[SevenNet-l3i5 (machine-learned potential)] Ag2Mn (P4/nmm) (remark: not the ground state): lowest optical-branch frequency at the BZ center (negative for an imaginary mode) = 53.49 cm^-1
[HSE06] SrMgAg2Si2 (P-3m1): lowest optical-branch frequency at the BZ center (negative for an imaginary mode) = 68.39 cm^-1
[PBEsol] RbKNa2Se2 (P4mm): lowest optical-branch frequency at the BZ center (negative for an imaginary mode) = 66.81 cm^-1, average electronic part of the relative permittivity = 3.994, zero-frequency electronic refractive index (directional average) = 1.998, signed birefringence (nε − nω) = -0.010
[rev-vdW-DF2] BeS (P4/nmm): lowest optical-branch frequency at the BZ center (negative for an imaginary mode) = 240.5 cm^-1, orientation-averaged phonon thermal conductivity at room temperature = 43.46 W/m-K, phonon thermal conductivity perpendicular to the c-axis at room temperature = 63.66 W/m-K, lattice contribution to the c-axis thermal conductivity at room temperature = 3.061 W/m-K, lattice thermal conductivity (κxx + κyy + κzz)/3 at room temperature with one isotope per element = 44.40 W/m-K
[PBEsol] ferroelectric NNaO2: lowest optical-branch frequency at the BZ center (negative for an imaginary mode) = 129.0 cm^-1
[PBEsol] AuGaMgY (F-43m): lowest optical-branch frequency at the BZ center (negative for an imaginary mode) = 87.00 cm^-1, EPC constant λ = 0.380, average distance an electron travels between collisions at room temperature = 9.958 nm
[optB88-vdW] CaLa2Mg (Fm-3m): lowest optical-branch frequency at the BZ center (negative for an imaginary mode) = 100.0 cm^-1
[r2SCAN] CdZnHg2STe3 (Amm2), -0.8% biaxial strain in the (001) plane: lowest optical-branch frequency at the BZ center (negative for an imaginary mode) = 19.20 cm^-1
[MACE-MPA-0 (machine-learned potential)] ordered HgS0.5Se0.25Te0.25 (I-42m): lowest optical-branch frequency at the BZ center (negative for an imaginary mode) = 17.39 cm^-1
[PBEsol] Ca3Ga2Mg3 (P-62m): lowest optical-branch frequency at the BZ center (negative for an imaginary mode) = 82.28 cm^-1
[rev-vdW-DF2] Nb2S (P4/nmm): lowest optical-branch frequency at the BZ center (negative for an imaginary mode) = 77.61 cm^-1
[HSE06] Ti2N (P-3m1): lowest optical-branch frequency at the BZ center (negative for an imaginary mode) = 209.1 cm^-1